TbY2Ni (space group Pnma), (031) face / DFT (r2SCAN) / specific surface energy: 1.1 J m-2
Ti3Re2OsSi3 (space group Amm2) / DFT (r2SCAN) / E_form: -0.8 eV per atom
HfAsSe (space group Immm), (010) surface / r2SCAN+rVV10 / specific surface energy: 0.9 J m-2
TaPd9Sn2 (space group P4/mmm) / DFT (r2SCAN) / calculated E_gap: 0.0 eV
MgPd2Au (space group I4/mmm) / DFT (r2SCAN) / incompressibility: 141 GPa
HfAu2 (space group Immm) / DFT (r2SCAN) (remark: the magnetic order is undecided) / net spin moment: 0.1 μB per atom
Hg2TeO5 (space group Pna2_1) / DFT (r2SCAN) / net spin moment: 0.0 μB per atom
Tl2Cu2GeSe4 (space group Ibam) / hybrid DFT (HSE06) / calculated E_gap: 0.6 eV
Li16Ta15PO48 (space group Cm) / r2SCANh / volume: 10 Å^3/atom
La3Pd6Al2 (space group Im-3m), (211) face / DFT (r2SCAN) / specific surface energy: 1.3 J m-2
γ-Sr2GeSe4 / G0W0@r2SCAN (with r2SCAN's spin-orbit coupling added) / calculated minimum direct band gap (G0W0+SOC): 3.30 eV / calculated G0W0+SOC direct–fundamental gap difference: 0.07 eV
Rh2Pd3 (space group R-3m) / DFT (r2SCAN) (remark: the magnetic order is undecided) / net spin moment: 0.1 μB per atom
ZnGa2GeN4 (space group I-42m), neutral Ga vacancy, Ga-rich / DFT (r2SCAN) / defect formation enthalpy ΔHf: 7.4 eV
MgZrBi (space group P4/nmm) / DFT (r2SCAN) / volume: 24 Å^3/atom
CsTl2BS3 (space group P21/m) / HSE06 with spin-orbit coupling / calculated E_gap: 2.3 eV
Pd5Sn2 (space group Ibam), (110) face / DFT (r2SCAN) / specific surface energy: 1.1 J m-2
Sn5Se7 (space group P2_1/m) / DFT (r2SCAN) / r2SCAN high-frequency relative permittivity: 7.82
Co3Pt (space group Pm-3m), (221) face / DFT (r2SCAN) / work function: 4.8 eV
Sm2RuOs3 (space group P6_3/mmc) / DFT (r2SCAN) / D_calc: 14.69 g cm⁻³ / ΔE vs. competing phases: -19 meV atom⁻¹ / DOS at the Fermi level: 1.00 per eV per atom
BaIn4Se7 (space group Pmn2_1) / r2SCAN+rVV10 / volume: 30 Å^3/atom
Ti2InN (space group P63/mmc), interstitial P / DFT (r2SCAN) (remark: with one N atom pushed out of its site) / ΔV_rel(P_i): 29.0 Å³
Re3Se4Cl (space group P-1), gap: G0W0, wavelength: 589, thickness: 500 / an independent-particle absorption spectrum (r2SCAN+rVV10, shifted to G0W0's gap) / calculated absorption onset relative to the band gap: 0.19 eV / refractive index at 589 nm: 4.03 / refractive-index anisotropy at 589 nm: 0.754
Th3Si2 (space group P4/mbm), (201) face / RPBE / adsorption energy of atomic hydrogen at the GGA-RPBE level: -0.76 eV / adsorption energy of atomic chlorine at the GGA-RPBE level: -2.60 eV / difference in energy of adsorption (H minus Cl) at the GGA-RPBE level: 1.84 eV
Ta14AuS2 (space group R-3) / DFT (r2SCAN) / shear modulus: 97 GPa / Young modulus: 253 GPa
ordered Hf0.25Ti0.75C (space group C2/m), (31-1) face / DFT (r2SCAN) (remark: on (31−1), O next to Hf, H to C and Hf) / H2O dissociation barrier relative to the adsorbed molecule at the r2SCAN level: 0.32 eV / DFT-r2SCAN transition-state energy for bond cleavage in H2O: -0.465 eV
Sc3AuN (space group Imma) / DFT (r2SCAN) / volume: 17 Å^3/atom
Cs3Cu4Mn(SO4)8 (space group P1) / r2SCAN+U / magnetic polarization J: 0.20 T
Mg5Cd2In5 (space group C2/m), (31-3) face / the study of adsorption in BEEF-vdW (on RPBE's structures) / Bayesian error estimate σ for the adsorption energy of chlorine (BEEF-vdW): 0.24 eV
β-iron tetraphosphide, Al interstitial defect / the study of a defect (r2SCAN, against HSE06's band edges) / defect formation energy for a midgap Fermi level, minimized over the allowed atomic chemical potentials: 4.35 eV / interstitial E_f at EF = Eg/2 (elemental chemical potential): 3.09 eV
NaAgSb2 (space group Cmcm) / r2SCAN+rVV10 / D_calc: 5.76 g cm⁻³ / ΔE vs. competing phases: 116 meV atom⁻¹ / cohesive energy Ec: 2.57 eV per atom / DOS at the Fermi level: 0.27 per eV per atom
trigonal GST147 / r2SCAN+D4 / net spin moment: 0.0 μB per atom
CdInAsS (space group R3m) / hybrid DFT (HSE06) / calculated E_gap: 0.9 eV